According to RPBE, P substituting for Rh at the Σ3 (112)[1-10] symmetric tilt grain boundary in CsCl-type RhAl (one solute atom per 0.87 nm²) (remark: not checked against measurements) has a min E_seg vs. substitutional solute in bulk RhAl (E_seg < 0: segregation favored) of -1.17 eV.
At the r²SCAN level, regular silicon-oxygen bond near the interface of amorphous SiO₂ on amorphous InGaZnO₄ (0.1 Å into the amorphous InGaZnO4 from interface 2, total charge 0, reaction: Si-O + H2 → Si-H + H-O) (remark: one path at one site in one model; an end point may not be fully relaxed; more than one step, with one saddle converged; the path dips below its end; the products have a lower arrangement; not checked against measurements) shows a backward barrier of 0.52 eV.
According to HSE06-D3(BJ) on r2SCAN+rVV10 geometries, atomic xenon (one atom) on a free-standing pristine two-layer sheet of hexagonal SiO₂ (at the top of the permeation barrier) has a computed electronic bandgap at the Gamma point (periodic sheet, 84 atoms) of 6.58 eV.
According to CCSD(T)//ωB97X-D3(BJ), cleavage of the MoCl₂Br₂–Cl bond in gas-phase MoCl₃Br₂ (remark: not checked against measurements; some of this molecule's thresholds have a large triples correction) has a bond dissociation energy (BDE) at 0 K of 1.86 eV.
At the r2SCAN+rVV10 level, Al substituting for Hf at the 180° domain wall on (010) in ferroelectric orthorhombic (Pca2_1) Hf₀.₅Zr₀.₅O₂ (with the tetragonal pattern kept and the polar layers in register, cations ordered in planes that alternate along c, at -2% biaxial strain across the polar axis, charge -1, defect at (0, 0, 0) of the non-polar parent's cell, one defect per 53 Å² of wall) (remark: not checked against measurements; the periodic cell distorts the wall's potential step; uncorrected for its images' field, which can attract the wall) shows a magnitude of the energy change of the defect from one domain to the other of 0.014 eV.
At the RPBE//rev-vdW-DF2 level, the reaction HMe-amd* → Me-amd* + H* on Al-terminated θ-CuAl2(001) (HMe-amd: N,N'-dimethylacetamidine, Me-amd: N,N'-dimethylacetamidinate) shows a forward activation barrier from the adsorbed reactant of 0.77 eV and an energy of the activated complex relative to the reactant in the gas phase of -0.01 eV.
According to HSE06, sodium incorporated on the cerium sublattice in ceria (ceric oxide) in Fm3̄m, #225 (remark: r2SCAN misplaces the host's 4f levels; the host's gap may be too narrow) has an ε(1+/0) − Ev of 0.69 eV, an Ec − ε(1+/0) of 2.94 eV, an ε(0/3−) − Ev of 1.58 eV and an Ec − ε(0/3−) of 2.05 eV.
At the RPBE//r2SCAN+rVV10 level, the reaction SiMe2(NMe2)2 → SiMe2(NMe2)* + NMe2* (SiMe2(NMe2)2 = bis(dimethylamino)dimethylsilane) on bare cobalt(0001) (A = 0.84 nm² per cell) (remark: r2SCAN+rVV10 missed its lab check on barriers; crowded by its periodic images) shows an activation energy from the adsorbed state of 1.15 eV and a ΔETS (vs. separated reactants) of 2.20 eV.
According to RPBE//rev-vdW-DF2, the reaction Ir(acac)* → Ir* + acac* on Ir(111) (acac: acetylacetonate) (remark: this method puts whole depositions too far uphill) has a ΔE_rxn (species adsorbed separately) of 0.72 eV.
According to r2SCAN+rVV10, the reaction Si-Si + HF → Si-F + H-Si of one molecule with one Si-Si bond in amorphous SiC:H dielectric whose H atomic fraction is 42% (represented by Si₄₀C₄₄H₆₀) (at one 2.4 Å bond picked for a low transition state, with the attacked Si bonded to 3 C and 1 Si, and the leaving Si to 3 C and 1 Si at angles of 96°, 101° and 118° to the bond, at the transition state) (remark: the glass is a bond-switching model; other bonds change too) has an imaginary-mode wavenumber with the rest of the host held rigid of 903 cm-1, a distance between the attacked and leaving Si atoms of 2.72 Å, a distance of the molecule's fluorine atom from the attacked silicon atom of 2.35 Å, a distance of the transferred hydrogen atom from the molecule's fluorine atom of 1.34 Å and a distance between the leaving-group silicon and the transferring hydrogen of 1.76 Å.
According to RPBE, fluorine at the Σ3 (111)[11̄0] symmetric tilt grain boundary in fcc rhodium (0.75 nm² per solute atom) (remark: only its sign in r2SCAN was checked against measurements) has a free-surface minus interface segregation energy per solute atom (Rice-Wang, negative = embrittling), with the most stable site on either fracture surface of -3.45 eV.
At the r2SCAN on PBEsol geometries level, B atoms randomly occupying interstitial sites in elemental tantalum in Im3̄m, #229 (c = 6.0/100 per lattice site) shows a g(EF), electronic density of states per atom at the Fermi level of 1.0 states/(eV atom).
At the transition-state theory on optB88-vdW//r2SCAN+rVV10 level, the reaction [C2H2N3]H* + Hf(NMe2)4 → [C2H2N3]Hf(NMe2)3* + HNMe2 (Hf(NMe2)4 = tetrakis(dimethylamido)hafnium) at a full inhibitor layer of 1,2,4-triazole (bound by triazole → C2H3N3*; 3.8 per nm²) on bare Ru(0001) (1.57 nm² cell, gas at 10 Pa) (remark: not checked against measurements; with estimated vibrations) shows a log10 of the rate constant from the adsorbed state in s⁻¹ at 250 °C of -0.2.
According to r²SCAN, an O atom (neighbours Zn at 1.89 Å (which has 3 O), In at 2.04 Å (6 O), In at 2.13 Å (5 O); 3.41 Å from the defect) at an O vacancy holding one H (charge 0; as H on metal; the missing O was bonded to 1 In, 1 Ga and 1 Zn; nearest metals In at 1.9 Å, Zn at 2.0 Å, Ga at 2.3 Å, In at 2.8 Å and In at 3.5 Å) in amorphous InGaZnO₄ (remark: a learned potential made the glass; it may ionize in a larger cell; this form is never the stable one in HSE06) has a site-projected s spin magnetisation (PAW sphere) of 0.007 electrons and an atomic p spin population (PAW sphere) of 0.038 electrons.
At the r2SCAN on HSE06 geometries level, N on O's site in cubic Y2O3 in Ia-3 (charge 0, spin 1/2, about C1 symmetry, nucleus: O with 4 Y at 2.25 to 2.34 Å, 2.95 Å from the atom with the most spin) shows a ¹⁷O quadrupole coupling constant of -0.66 MHz and a Voronoi atomic spin population ρ of 0.019 electrons.
At the scalar-relativistic CCSD(T) level, an isolated pair of neutral Mo and Bi atoms (lowest electronic state found, relative to the separate atoms) (remark: not checked against measurements) shows an interaction energy at a separation of 1.1 Å of 200.4 eV.
At the optB88-vdW//rev-vdW-DF2 level, the surface reaction Al(CH₃CH(CH₃)O)I(ads) → AlI(ads) + CH₃CH(CH₃)O(ads) on Al-terminated γ-TiAl(110) (remark: this method puts whole depositions too far uphill) shows a ΔE_rxn (species adsorbed separately) of 0.38 eV.
According to r2SCAN ΔSCF on r2SCAN+rVV10 geometries, a Si atom (bonded to 3 C and Cl) of intact adsorbed SiMe3Cl on hydroxylated monoclinic ZrO2(-111), with 4.5 bridging OH per nm² (coverage 0.75 per nm²) (remark: its lab check passed, but had no case like this; at best metastable, as a reacted form is lower) has an EB(Si 2p3/2) (adsorbate-free surface E_vac = 0, calibrated to one experimental line) of 106.43 eV.
According to RPBE on r2SCAN+rVV10 geometries, a zero-bias MIM junction of FE Hf₀.₅Zr₀.₅O₂(001) (Pca2_1) with Mo(110) on both sides (8 cation layers thick, ordered alloy, bcc Mo strained to match the film, abrupt single-domain model, polarization referenced to cubic fluorite, 1/2 H added per outermost cation at the top interface) (remark: not checked against measurements) has a difference in average electron barrier height of the two interfaces (polarization up minus down) of 0.26 eV and a ΔE (Pup state minus P_down state) of -0.20 J m-2.
According to PBEsol, Pt₅P₂ in C2/c, #15 (r2SCAN-optimized geometry with lattice parameters b < c < a) has a ρ·λ (constant-MFP model, with ρ taken as 3/Tr σ) of 17.7 ×10⁻¹⁶ Ω m².
At the r2SCAN+rVV10 level, BCl₃ on an unsupported h-BN monolayer (adsorbed as the whole molecule, 0.74 per square nanometre) shows a closest nonbonded contact between adsorbate Cl and surface B of 3.54 Å and a largest Δr(B–Cl) upon adsorption of 0.002 Å.
At the ωB97M-V//PBE0-D3(BJ) level, the gas-phase reaction PH2(OEt) → PH + EtOH (remark: not checked against measurements; the products need a change of spin) shows a ΔH^‡(298 K), single step of 266.1 kJ mol⁻¹, a Gibbs free energy of activation at 298 K and 1 bar (one step) of 264 kJ mol⁻¹, a Gibbs free energy of activation at 500 K and 1 bar (one step) of 262 kJ mol⁻¹ and a Gibbs free energy of activation at 700 K and 1 bar (one step) of 260 kJ mol⁻¹.
According to transition-state theory on rev-vdW-DF2//r2SCAN+rVV10, the reaction Hthd → thd* + H* (by O-H scission, opening one of the surface's Si-N bonds; Hthd = 2,2,6,6-tetramethyl-3,5-heptanedione (enol)) on amorphous Si₃N₄ with 4.3×10¹⁴ cm⁻² NH₂ and 4.3×10¹⁴ cm⁻² NH (2.33 nm² surface unit cell, gas-phase pressure of 10 Pa) (remark: this method missed its lab check on sticking probabilities; its edge-sharing tetrahedra may be unusually reactive; one patch of a glass that a learned potential made; the slab has a lower form; with estimated vibrations) has a log10 of the rate constant from the adsorbed state in s⁻¹ at 250 °C of 7.4.
According to r2SCAN+rVV10, Cu(111) under a methylated silica monolayer that faces it with 4 hydroxyl groups per Si8O12 cell (representing a low-k dielectric) (remark: not checked against measurements; an idealized interface) has a Wad of 0.297 J m-2.